Simulation summary

At the r²SCAN level, PdVO3 (Cmcm) shows a formation energy of -1.53 eV per atom.
At the r2SCAN+U level, iron orthotitanate (Fe2TiO4) (C2/c) shows a formation energy of -2.24 eV per atom. As measured, Fe2TiO4 (spinel, Fd-3m) has a formation enthalpy of -1501.2 kJ/mol, or -2.2227 eV/atom (298 K).
According to r²SCAN, MnAuIn (F-43m) has a formation energy of -0.22 eV per atom.
According to r²SCAN, MgSiH3F9 (R3) has a formation energy of -2.74 eV per atom.
According to r²SCAN, zircon-type scandium phosphate has a formation energy of -3.16 eV per atom.
At the r²SCAN level, Na2Pd3Se4 (Fmmm) shows a formation energy of -0.61 eV per atom.
At the r²SCAN level, Cs2MnP2 (Ibam) shows a formation energy of -0.51 eV per atom.
According to HSE06, Ca3MgSe4 (I4/mmm) has a formation energy of -1.98 eV per atom.